Computed values

We ran HSE06 hybrid DFT on Ag7Au4Sb (C2/m) and found that its calculated band gap is 0.00 eV.
When W3B2 (Immm) is calculated with r2SCAN meta-GGA, the plasma frequency is 4.78 eV, the rms Fermi velocity is 5.31 ×10⁵ m/s, the resistivity times mean free path is 12.1 ×10⁻¹⁶ Ω m², the lowest plasma frequency is 4.22 eV, the highest plasma frequency is 5.42 eV and the resistivity times mean free path along best axis is 9.56 ×10⁻¹⁶ Ω m².
We ran r2SCAN meta-GGA on ScNbIr2Sb2 (Pmn21) and found that its bulk modulus is 160 GPa.
We ran r2SCAN+U on CdNpMoO6 (P42nm) and found that its energy above hull is 201 meV/atom and its density is 7.60 g/cm³.
We ran r2SCAN+rVV10 on C18H18OSi (P21) and found that its mean Bader charge (H) is 0.01 e, its mean Bader charge (Si) is 2.88 e, its mean Bader charge (C) is -0.10 e and its mean Bader charge (O) is -1.17 e.
We ran r2SCAN+U shifted to the HSE06 gap on PbNiSi2O6 (C2/c) and found that its refractive index at long wavelengths is 1.88, its electronic permittivity is 3.55, its refractive index at 589 nm is 1.92, its birefringence at long wavelengths is 0.058, its birefringence at 589 nm is 0.063 and its Abbe number is 42.
When BiSnSe (R3m) is calculated with r2SCAN+rVV10, the permittivity at 633 nm (ε1) is 14 and the permittivity at 633 nm (ε2) is 22.
We ran r2SCAN meta-GGA on Y2Ni16Ga (R3m) and found that its states at the Fermi level is 1.06 per eV per atom.
When Ba2Ru2As2N (C2/m) is calculated with r2SCAN meta-GGA, the mean interband ε2 from 800 to 2500 nm is 21.
We ran r2SCAN+rVV10 on Pd2TeSe3 (C2/m) and found that its states at the Fermi level per eV per atom of its element (Pd 4d) is 0.30, its states at the Fermi level per eV per atom of its element (Te 5s) is 0.028, its states at the Fermi level per eV per atom of its element (Te 5p) is 0.37 and its states at the Fermi level per eV per atom of its element (Se 4p) is 0.41.
We ran r2SCAN shifted to the HSE06 gap + SOC on Ca8AuSb5 (I-4) and found that its calculated onset above band gap is 0.33 eV, its onset of direct absorption at 10 per μm is 1.49 eV, its direct absorption at 589 nm is 30 per μm and its efficiency of an ideal solar cell 0.5 μm thick by direct absorption is 19.1 %.
We ran r2SCAN meta-GGA on ScCo2B2C (I4/mmm) and found that its field gradient Vzz (C) is -1.79 ×10²¹ V/m² and its field gradient's asymmetry (C) is 0.00.
When AlAsS4 (P222) is calculated with r2SCAN+rVV10, the mean Bader charge (Al) is 2.35 e, the mean Bader charge (As) is 1.19 e and the mean Bader charge (S) is -0.88 e.
We ran r2SCAN+rVV10 on C12H30N2O7 (R3) and found that its electron density of states mass is 11 m_e, its effective density of conduction states at 300 K is 8.9e+20 per cm³, its distance to the next conduction band is 0.10 eV, its hole mass is 12 m_e, its hole density of states mass is 11 m_e and its effective density of valence states at 300 K is 9.8e+20 per cm³.
We ran r2SCAN meta-GGA on SrPdAu2Ge (Imm2) and found that its mean Bader basin volume (Sr) is 18.3 Å³, its mean Bader basin volume (Pd) is 20.5 Å³, its mean Bader basin volume (Au) is 24.5 Å³ and its mean Bader basin volume (Ge) is 17.3 Å³.
We ran r2SCAN+rVV10 on Ba2ScAlTe5 (Cmc21) and found that its band centre from the valence band top (filled shells, Te 5s) is -10.31 eV, its electrons per atom (filled shells, Te 5p) is 4.9 and its band centre from the valence band top (filled shells, Te 5p) is -1.82 eV.